Simulation summary

Formula	Space group	Case	Functional	Remark	Result
ZrTa2B4	Immm	-	r2SCAN	-	absorption of a small sphere in water (400 to 700 nm) 13 μm²/μm³; absorption of a small sphere in water (700 to 1350 nm) 4.8 μm²/μm³
RbSrAs	P4/nmm, No. 129	-	r2SCAN with spin–orbit coupling	-	valence spin splitting 0.00 meV; valence spin splitting coefficient α 0.00 eV Å; conduction spin splitting 0.00 meV; conduction spin splitting coefficient α 0.00 eV Å
NaAg2F3	Pmmn	-	r2SCAN with spin–orbit coupling	-	valence spin splitting 0.00 meV; valence spin splitting coefficient α 0.00 eV Å; conduction spin splitting 0.00 meV; conduction spin splitting coefficient α 0.00 eV Å
Pb₂MnAlS₅	Cmc2₁, No. 36	-	r2SCAN	-	quadrupole coupling size (Al) 2.87 MHz; highest NQR line (Al) 0.798 MHz
Sc6Bi5Te	C2/m	-	r2SCAN+rVV10	-	elastic constant (C46) 17.8 GPa
Sr₂MgNi₃As₄	P4̄m2, No. 115	-	r2SCAN	-	wavelength (dip in reflectance) 560 nm; reflectance (dip in reflectance) 21 %
Fe₂RhPd₂Pt	Pmc2₁, No. 26	-	r2SCAN	-	field gradient Vzz (Rh) -2.06 ×10²¹ V/m²; field gradient's asymmetry (Rh) 0.39
BaMg₇Al₅	Imm2, No. 44	-	r2SCAN	-	elastic constant (C44) 29.8 GPa; elastic constant (C55) 32.0 GPa; elastic constant (C66) 28.8 GPa
SrAuAl	P6₃/mmc, No. 194	-	r2SCAN	-	states at the Fermi level 0.64 per eV per atom
La₂MgNi₂	Immm, No. 71	-	r2SCAN	-	reflectance (450 nm) 59 %; reflectance (550 nm) 55 %; reflectance (633 nm) 57 %; reflectance (650 nm) 58 %
Ca₃Ag₂In	Cmmm, No. 65	-	r2SCAN	metallic, and in good metals electrons carry most of the heat	bulk over shear modulus 1.95; longitudinal sound speed 3.75 km/s; transverse sound speed 2.07 km/s; mean sound speed 2.31 km/s; Debye temperature 232 K; minimum lattice thermal conductivity 0.50 W/(m K)
MnNi₃	Pmmm, No. 47	-	r2SCAN	-	absorption of a small sphere in water (400 to 700 nm) 14 μm²/μm³; absorption of a small sphere in water (700 to 1350 nm) 4.7 μm²/μm³
LaGaSi2	P-3m1	-	r2SCAN	-	interband ε2 (3 eV) 20; interband ε2 (5 eV) 7.8
Rb₃NaNp₂Se₆	C2/m, No. 12	Np-237 Mossbauer data	r2SCAN+rVV10	-	isomer shift against NpAl2 (Np) -1 mm/s
V₃CrGa₂C₂	P3m1, No. 156	-	r2SCAN	-	mean Bader basin volume (V) 9.4 Å³; mean Bader basin volume (Cr) 9.8 Å³; mean Bader basin volume (Ga) 17.5 Å³; mean Bader basin volume (C) 10.3 Å³
C₁₆H₁₄Cl₂Cu₂N₂O₂	P2₁/c, No. 14	-	r2SCAN+rVV10	-	shear modulus 7.9 GPa; Young's modulus 20.8 GPa; Poisson ratio 0.31; density 1.95 g/cm³; hydrostatic bulk modulus 17.6 GPa; universal anisotropy index 1.7